Calculated properties

| compound | symmetry | method | energy of mixing from RbKCa2Sb2 and CsKCa2Sb2 in the P4mm structure [meV/atom] |
|---|---|---|---|
| tetragonal ordered Cs<sub>0.25</sub>Rb<sub>0.25</sub>K<sub>0.5</sub>CaSb | I4mm | GGA-PBEsol | 0.264 |